DFT results

amorphous Ga-Zn oxide (Ga:Zn = 1:2), O atom (bonded to 1 Ga and 3 Zn; 3.28 Å from the defect) at an O vacancy (charge +2; the missing O was bonded to 1 Ga and 3 Zn; nearest metals Ga at 2.1 Å, Zn at 2.4 Å, Zn at 2.4 Å, Zn at 2.6 Å and Zn at 3.3 Å) by HSE06 on r²SCAN geometries (remark: such values missed their lab check; a learned potential made the glass; includes a lasting rearrangement of the glass) → C_Q(¹⁷O) -2.42 MHz
amorphous In-Zn oxide (In:Zn = 1:5), O atom (bonded to 1 In and 3 Zn; 3.55 Å from the defect) at interstitial H (charge -1; as a hydroxyl; nearest metals Zn at 2.4 Å, Zn at 2.4 Å, Zn at 2.5 Å, Zn at 2.6 Å and Zn at 2.6 Å) by HSE06 on r²SCAN geometries (remark: such values missed their lab check; a learned potential made the glass; it may ionize in a larger cell; metals trap two of the electrons, and in HSE06 such forms are almost never as stable as charge +1; includes a lasting rearrangement of the glass) → C_Q(¹⁷O) 2.65 MHz
non-crystalline In–Ga–Zn oxide with [In]:[Ga]:[Zn] = 1:4:1, O atom (bonded to 3 Ga; 3.47 Å from the defect) at interstitial H (charge -1; as H on metal; nearest metals Ga at 1.7 Å, Zn at 1.9 Å, Zn at 2.6 Å, Ga at 3.1 Å and Ga at 3.3 Å) by HSE06 on r²SCAN geometries (remark: such values missed their lab check; a learned potential made the glass; usually not the lowest form at this charge) → C_Q(¹⁷O) 6.02 MHz
non-crystalline In–Ga–Zn oxide with [In]:[Ga]:[Zn] = 3:1:2, O atom (bonded to 3 In and 1 Zn; 3.02 Å from the defect) at an O vacancy (charge 0; the missing O was bonded to 4 In; nearest metals In at 2.0 Å, In at 2.1 Å, In at 2.2 Å, In at 2.6 Å and Ga at 3.5 Å) by HSE06 on r²SCAN geometries (remark: such values missed their lab check; a learned potential made the glass; includes a lasting rearrangement of the glass; the sign means little, as η is near 1) → C_Q(¹⁷O) 2.70 MHz
amorphous form of Ga2O3, O atom (bonded to 4 Ga; 2.59 Å from the defect) at an O vacancy holding two H (charge +2; as one H on metal and a hydroxyl; the missing O was bonded to 3 Ga; nearest metals Ga at 1.7 Å, Ga at 2.1 Å, Ga at 2.9 Å, Ga at 3.3 Å and Ga at 3.4 Å) by LAK on r²SCAN geometries (remark: such values missed their lab check; a learned potential made the glass) → C_Q(¹⁷O) 2.72 MHz
amorphous Ga-Zn mixed oxide with a molar Ga-to-Zn ratio of 5:1, O atom (bonded to 1 Ga and 2 Zn; 3.55 Å from the defect) at an O vacancy (charge 0; the missing O was bonded to 3 Ga; nearest metals Ga at 1.5 Å, Ga at 1.6 Å, Ga at 2.3 Å, Ga at 3.4 Å and Ga at 3.4 Å) by LAK on r²SCAN geometries (remark: such values missed their lab check; a learned potential made the glass) → C_Q(¹⁷O) 4.77 MHz
amorphous In-Ga mixed oxide with a molar In-to-Ga ratio of 1:1, O atom (bonded to 1 In and 2 Ga; 1.96 Å from the defect) at interstitial H (charge +1; as a hydroxyl; nearest metals In at 2.5 Å, In at 2.6 Å, In at 2.7 Å, Ga at 2.8 Å and Ga at 2.8 Å) by r2SCAN meta-GGA (remark: such values missed their lab check; a learned potential made the glass; includes a lasting rearrangement of the glass) → C_Q(¹⁷O) 4.39 MHz, quadrupolar asymmetry parameter η_Q 0.52
amorphous In-Ga-Zn oxide (In:Ga:Zn = 10:1:1), O atom (bonded to 3 In; 3.09 Å from the defect) at an O vacancy with one H 2.6 Å away (charge -1; as H on metal; the missing O was bonded to 3 In; the metals nearest to the vacant site are In at 1.9 Å, In at 2.2 Å, In at 2.3 Å, In at 2.9 Å and Zn at 3.2 Å) by r2SCAN meta-GGA (remark: such values missed their lab check; a learned potential made the glass; it may ionize in a larger cell; metals trap two of the electrons, and in HSE06 such forms are almost never as stable as charge +1) → C_Q(¹⁷O) 2.24 MHz, quadrupolar asymmetry parameter η_Q 0.50
amorphous In-Zn mixed oxide with a molar In-to-Zn ratio of 1:2, O atom (bonded to 2 In and 2 Zn at 2.04 to 2.21 Å), melt-quench model no. 4, without defects by r2SCAN meta-GGA (remark: such values missed their lab check; a learned potential made the glass) → C_Q(¹⁷O) 1.84 MHz, quadrupolar asymmetry parameter η_Q 0.82
non-crystalline In–Ga–Zn oxide with [In]:[Ga]:[Zn] = 3:1:1, O atom (bonded to 3 In and 1 Ga; 2.84 Å from the defect) at an O vacancy holding two H (charge +2; as one H on metal and a hydroxyl; the missing O was bonded to 4 In; nearest metals In at 2.1 Å, In at 2.5 Å, In at 2.6 Å, In at 3.1 Å and In at 3.7 Å) by LAK on r²SCAN geometries (remark: such values missed their lab check; a learned potential made the glass; the sign means little, as η is near 1) → C_Q(¹⁷O) -3.21 MHz
amorphous Ga-Zn mixed oxide with a molar Ga-to-Zn ratio of 1:5, O atom (bonded to 1 Ga and 3 Zn; 3.03 Å from the defect) at an O vacancy (charge +2; the missing O was bonded to 1 Ga and 2 Zn; nearest metals Zn at 2.0 Å, Zn at 2.7 Å, Ga at 2.7 Å, Zn at 2.8 Å and Zn at 3.0 Å) by LAK on r²SCAN geometries (remark: such values missed their lab check; a learned potential made the glass; includes a lasting rearrangement of the glass) → C_Q(¹⁷O) 2.63 MHz
amorphous In-Ga mixed oxide with a molar In-to-Ga ratio of 1:2, O atom (bonded to 1 In and 2 Ga; 2.51 Å from the defect) at interstitial H (charge -1; as H on metal; nearest metals Ga at 1.6 Å, Ga at 2.0 Å, Ga at 2.9 Å, Ga at 3.0 Å and In at 3.1 Å) by HSE06 on r²SCAN geometries (remark: such values missed their lab check; a learned potential made the glass; usually not the lowest form at this charge) → C_Q(¹⁷O) 5.52 MHz
amorphous Ga-Zn mixed oxide with a molar Ga-to-Zn ratio of 1:1, O atom (bonded to 1 Ga and 2 Zn at 1.80 to 1.95 Å), melt-quench model no. 4, without defects by r2SCAN meta-GGA (remark: such values missed their lab check; a learned potential made the glass) → C_Q(¹⁷O) 5.27 MHz, quadrupolar asymmetry parameter η_Q 0.55
non-crystalline In–Ga–Zn oxide with [In]:[Ga]:[Zn] = 2:1:2, O atom (bonded to 2 In and 1 Zn at 1.92 to 2.13 Å), melt-quench model no. 6, without defects by r2SCAN meta-GGA (remark: such values missed their lab check; a learned potential made the glass) → C_Q(¹⁷O) 2.85 MHz, quadrupolar asymmetry parameter η_Q 0.46
amorphous In-Ga mixed oxide with a molar In-to-Ga ratio of 1:5, O atom (bonded to 1 In and 2 Ga; 3.94 Å from the defect) at an O vacancy holding one H (charge +1; as H on metal; the missing O was bonded to 1 In and 2 Ga; nearest metals Ga at 1.7 Å, In at 2.1 Å, Ga at 2.3 Å, Ga at 3.2 Å and Ga at 3.4 Å) by HSE06 on r²SCAN geometries (remark: such values missed their lab check; a learned potential made the glass; the sign means little, as η is near 1) → C_Q(¹⁷O) -5.05 MHz
non-crystalline In–Ga–Zn oxide with [In]:[Ga]:[Zn] = 2:3:1, O atom (bonded to 2 In, 1 Ga and 1 Zn; 3.19 Å from the defect) at an O vacancy (charge +2; the missing O was bonded to 2 In and 2 Zn; nearest metals In at 1.8 Å, Zn at 2.0 Å, Zn at 2.3 Å, In at 3.0 Å and Ga at 3.3 Å) by LAK on r²SCAN geometries (remark: such values missed their lab check; a learned potential made the glass) → C_Q(¹⁷O) 3.11 MHz
non-crystalline In–Ga–Zn oxide with [In]:[Ga]:[Zn] = 3:2:1, O atom (bonded to 1 In, 1 Ga and 2 Zn at 1.90 to 2.11 Å), melt-quench model no. 6, without defects by HSE06 on r²SCAN geometries (remark: such values missed their lab check; a learned potential made the glass) → C_Q(¹⁷O) 2.70 MHz
amorphous In-Ga mixed oxide with a molar In-to-Ga ratio of 2:1, O atom (bonded to 2 In and 1 Ga; 2.76 Å from the defect) at interstitial H (charge -1; as a hydroxyl; nearest metals In at 2.5 Å, Ga at 2.7 Å, In at 2.8 Å, In at 2.8 Å and Ga at 2.9 Å) by HSE06 on r²SCAN geometries (remark: such values missed their lab check; a learned potential made the glass; it may ionize in a larger cell; metals trap two of the electrons, and in HSE06 such forms are almost never as stable as charge +1; includes a lasting rearrangement of the glass) → C_Q(¹⁷O) 4.19 MHz
non-crystalline In–Ga–Zn oxide with [In]:[Ga]:[Zn] = 2:1:3, O atom (bonded to 1 In and 2 Ga; 3.38 Å from the defect) at an O vacancy holding one H (charge +1; as H on metal; the missing O was bonded to 3 In and 1 Zn; nearest metals In at 2.0 Å, In at 2.1 Å, Zn at 2.5 Å, In at 2.6 Å and Zn at 3.2 Å) by LAK on r²SCAN geometries (remark: such values missed their lab check; a learned potential made the glass) → C_Q(¹⁷O) 4.45 MHz
low-density a-InGaZnO4 (ρ = 5.53 g/cm³), O atom (neighbours Zn at 1.94 Å (which has 4 O), Zn at 2.13 Å (4 O), In at 2.14 Å (6 O), In at 2.22 Å (3 O); 2.91 Å from the defect) at an O vacancy with one H 2.6 Å away (charge -1; as H on metal; the missing O was bonded to 2 In and 1 Zn; the metals nearest to the vacant site are In at 1.5 Å, In at 1.9 Å, Zn at 3.3 Å, Zn at 3.4 Å and Zn at 3.5 Å) by LAK on r²SCAN geometries (remark: such values missed their lab check; a learned potential made the glass; the structure isn't a minimum in HSE06; metals trap two of the electrons, and in HSE06 such forms are almost never as stable as charge +1) → C_Q(¹⁷O) 1.73 MHz, quadrupolar asymmetry parameter η_Q 0.60
amorphous In-Zn mixed oxide with a molar In-to-Zn ratio of 2:1, O atom (bonded to 1 In and 3 Zn; 2.49 Å from the defect) at interstitial H (charge -1; as a hydroxyl; nearest metals Zn at 2.4 Å, Zn at 2.5 Å, Zn at 2.5 Å, Zn at 2.6 Å and In at 3.0 Å) by HSE06 on r²SCAN geometries (remark: such values missed their lab check; a learned potential made the glass; it may ionize in a larger cell; metals trap two of the electrons, and in HSE06 such forms are almost never as stable as charge +1; the sign means little, as η is near 1) → C_Q(¹⁷O) -2.92 MHz
amorphous Ga-Zn mixed oxide with a molar Ga-to-Zn ratio of 2:1, O atom (bonded to 3 Ga at 1.84 to 1.96 Å), melt-quench model no. 8, without defects by r2SCAN meta-GGA (remark: such values missed their lab check; a learned potential made the glass) → C_Q(¹⁷O) 4.73 MHz, quadrupolar asymmetry parameter η_Q 0.65
non-crystalline In–Ga–Zn oxide with [In]:[Ga]:[Zn] = 1:1:2, O atom (bonded to 2 In and 2 Zn; 3.70 Å from the defect) at an O vacancy (charge +2; the missing O was bonded to 2 In and 2 Zn; nearest metals Zn at 2.3 Å, In at 2.3 Å, In at 2.3 Å, Zn at 2.8 Å and Zn at 3.2 Å) by r2SCAN meta-GGA (remark: such values missed their lab check; a learned potential made the glass) → C_Q(¹⁷O) 2.86 MHz, quadrupolar asymmetry parameter η_Q 0.71
amorphous In-Zn mixed oxide with a molar In-to-Zn ratio of 5:1, O atom (bonded to 2 In and 2 Zn; 3.17 Å from the defect) at an O vacancy (charge +2; the missing O was bonded to 2 In and 1 Zn; nearest metals Zn at 2.3 Å, In at 2.3 Å, In at 2.5 Å, Zn at 3.0 Å and Zn at 3.1 Å) by HSE06 on r²SCAN geometries (remark: such values missed their lab check; a learned potential made the glass; the sign means little, as η is near 1) → C_Q(¹⁷O) -1.16 MHz
amorphous In-Ga-Zn oxide (In:Ga:Zn = 1:2:1), O atom (bonded to 1 In, 2 Ga and 1 Zn at 1.86 to 2.23 Å), defect-free, quenched sample 5 by HSE06 on r²SCAN geometries (remark: such values missed their lab check; a learned potential made the glass) → C_Q(¹⁷O) 4.56 MHz
amorphous In-Zn oxide (In:Zn = 1:1), O atom (bonded to 4 In at 2.13 to 2.32 Å), defect-free, quenched sample 7 by HSE06 on r²SCAN geometries (remark: such values missed their lab check; a learned potential made the glass) → C_Q(¹⁷O) -3.24 MHz
amorphous In-Zn oxide (In:Zn = 1:3), O atom (bonded to 3 In and 1 Zn; 3.82 Å from the defect) at an O vacancy holding one H (charge -1; as H on metal; the missing O was bonded to 1 In and 3 Zn; nearest metals Zn at 1.9 Å, Zn at 2.1 Å, Zn at 2.1 Å, In at 2.2 Å and Zn at 3.1 Å) by HSE06 on r²SCAN geometries (remark: such values missed their lab check; a learned potential made the glass; it may ionize in a larger cell; metals trap two of the electrons, and in HSE06 such forms are almost never as stable as charge +1) → C_Q(¹⁷O) 4.27 MHz